DFT results

the reaction CH2CH* + O* → CH2C* + OH* on Ru(10-15) was studied in harmonic transition-state theory on RPBE//rev-vdW-DF2, where its log₁₀(k1/s⁻¹), forward step, per site with θ = 1 for each adsorbed reactant, T = 200 °C equals 0.0, its log₁₀(k1/s⁻¹), forward step, per site with θ = 1 for each adsorbed reactant, T = 300 °C equals 2.4, its log₁₀(k1/s⁻¹), forward step, per site with θ = 1 for each adsorbed reactant, T = 400 °C equals 4.0 and its log10(k_rev/s⁻¹) at 300 °C, per site at unit coverages equals -0.7.
Within harmonic transition-state theory on optB88-vdW//rev-vdW-DF2, SiH3N(CH3)2* → SiH2N(CH3)2* + H* on Si-terminated CoSi2(111) with 16.1 Si/nm² preadsorbed (supercell area of 1.12 nm²) (remark: the same calculation in rev-vdW-DF2 missed its lab check on clean surfaces' barriers; may be too fast, as any rise to the separated fragments isn't counted) is found to have a lg(k_fwd/s⁻¹) at 200 °C of 7.9, a lg(k_fwd/s⁻¹) at 300 °C of 8.7, a lg(k_fwd/s⁻¹) at 400 °C of 9.2 and a log10 of the fraction of gas-phase collisions with the surface that lead to reaction at 300 °C of -3.3.
the reaction OH* → H* + O* on Mo(111) was studied in harmonic transition-state theory on RPBE//rev-vdW-DF2, where its lg(k_fwd/s⁻¹) at 200 °C equals 4.2, its lg(k_fwd/s⁻¹) at 300 °C equals 5.7, its lg(k_fwd/s⁻¹) at 400 °C equals 6.8 and its log10(k_rev/s⁻¹) at 300 °C, per site at unit coverages equals 1.5.
Within harmonic transition-state theory on RPBE//rev-vdW-DF2, the splitting of adsorbed O2 into 2 adsorbed oxygen atoms on the iridium (111) surface bearing 1.9 acetylacetonate groups per square nanometer (1.61 nm² cell, acac: acetylacetonate) (remark: an adsorbed state may be short-lived; the barrier may be too high, as the path starts above the reactants' lowest state) is found to have a lg(k_fwd/s⁻¹) at 200 °C of 13.0, a lg(k_fwd/s⁻¹) at 300 °C of 13.1 and a lg(k_fwd/s⁻¹) at 400 °C of 13.1.
Within harmonic transition-state theory on r²SCAN+rVV10//rev-vdW-DF2, the reaction SiCH3* + H* → CH4* + Si* on Si-terminated C49-TiSi2(021) (axes a < c < b) (remark: the same calculation in rev-vdW-DF2 missed its lab check on barriers) is found to have a log₁₀(k1/s⁻¹), forward step, per site with θ = 1 for each adsorbed reactant, T = 200 °C of -9.9, a log₁₀(k1/s⁻¹), forward step, per site with θ = 1 for each adsorbed reactant, T = 300 °C of -5.8, a log₁₀(k1/s⁻¹), forward step, per site with θ = 1 for each adsorbed reactant, T = 400 °C of -2.9 and a log10(k_rev/s⁻¹) at 300 °C, per site at unit coverages of -1.9.
oxygen-assisted abstraction Rh(CH2CHCH2)3* + O* → Rh(CH2CHCH2)2* + CH2CHCH2O* on Rh(111) precovered with 10.2 O per nm² (supercell area of 1.57 nm²) was studied in harmonic transition-state theory on rev-vdW-DF2 (remark: this method missed its lab check on clean surfaces' barriers; only an estimate, as no saddle converged; may be too fast, as any rise to the separated fragments isn't counted), where its log₁₀(k1/s⁻¹), forward step, per site with θ = 1 for each adsorbed reactant, T = 200 °C equals 2.0, its log₁₀(k1/s⁻¹), forward step, per site with θ = 1 for each adsorbed reactant, T = 300 °C equals 4.0 and its log₁₀(k1/s⁻¹), forward step, per site with θ = 1 for each adsorbed reactant, T = 400 °C equals 5.4.
Within harmonic transition-state theory on r²SCAN+rVV10//rev-vdW-DF2, CHCHC* decomposition to CHC* and CH* over the Si-terminated (210) facet of TiSi (lattice parameters ordered b < c < a) (remark: the same calculation in rev-vdW-DF2 missed its lab check on barriers) is found to have a lg(k_fwd/s⁻¹) at 200 °C of -1.3, a lg(k_fwd/s⁻¹) at 300 °C of 1.3, a lg(k_fwd/s⁻¹) at 400 °C of 3.1 and a log10(k_rev/s⁻¹) at 300 °C, per site at unit coverages of 5.3.
the reaction TiBr2* → TiBr* + Br* on N/Ti-terminated TiN(100) was studied in harmonic transition-state theory on rev-vdW-DF2 (remark: this method missed its lab check on barriers), where its lg(k_fwd/s⁻¹) at 200 °C equals -2.6, its lg(k_fwd/s⁻¹) at 300 °C equals 0.1, its lg(k_fwd/s⁻¹) at 400 °C equals 2.0 and its log10(k_rev/s⁻¹) at 300 °C, per site at unit coverages equals 11.4.
Within harmonic transition-state theory on rev-vdW-DF2, loss of one I atom from adsorbed AlBrI3 to the surface, forming AlBrI2* and I*, on Al-terminated Al3Ti(110) (remark: this method missed its lab check on barriers) is found to have a lg(k_fwd/s⁻¹) at 200 °C of 4.2, a lg(k_fwd/s⁻¹) at 300 °C of 5.7, a lg(k_fwd/s⁻¹) at 400 °C of 6.7 and a log10(k_rev/s⁻¹) at 300 °C, per site at unit coverages of -3.3.
Within harmonic transition-state theory on r²SCAN+rVV10//rev-vdW-DF2, the reaction Al(iPr-amd)(CH3)* → Al(iPr-amd)* + CH3* on Al-terminated θ-CuAl2(001) (iPr-amd: N,N'-diisopropylacetamidinate) (remark: the same calculation in rev-vdW-DF2 missed its lab check on barriers) is found to have a lg(k_fwd/s⁻¹) at 200 °C of 5.0, a lg(k_fwd/s⁻¹) at 300 °C of 6.7, a lg(k_fwd/s⁻¹) at 400 °C of 7.8 and a log10(k_rev/s⁻¹) at 300 °C, per site at unit coverages of 9.0.
Within harmonic transition-state theory on optB88-vdW//rev-vdW-DF2, Al(CH3CH(CH2)CH3)3F* + TaF4* → Al(CH3CH(CH2)CH3)2F* + Ta(CH3CH(CH2)CH3)F4* on the Al-terminated Al3Ta(110) surface (remark: the same calculation in rev-vdW-DF2 missed its lab check on barriers; the barrier may be too low, as DFT didn't follow the whole path) is found to have a log₁₀(k1/s⁻¹), forward step, per site with θ = 1 for each adsorbed reactant, T = 200 °C of -2.1, a log₁₀(k1/s⁻¹), forward step, per site with θ = 1 for each adsorbed reactant, T = 300 °C of 0.4, a log₁₀(k1/s⁻¹), forward step, per site with θ = 1 for each adsorbed reactant, T = 400 °C of 2.1 and a log10(k_rev/s⁻¹) at 300 °C, per site at unit coverages of 1.3.
loss of one Br atom from adsorbed SiBr4 to the surface, forming SiBr3* and Br*, on Si-terminated TaSi2(10-12) was studied in harmonic transition-state theory on rev-vdW-DF2 (remark: this method missed its lab check on barriers), where its lg(k_fwd/s⁻¹) at 200 °C equals 9.3, its lg(k_fwd/s⁻¹) at 300 °C equals 9.9, its lg(k_fwd/s⁻¹) at 400 °C equals 10.3, its log10(k_rev/s⁻¹) at 300 °C, per site at unit coverages equals -2.7 and its log10 of the fraction of gas-phase collisions with the surface that lead to reaction at 300 °C equals -2.6.